Computed values

According to LDA, Ga2SbF (P-6m2, #187) has a volume of 22.9 Å³/atom.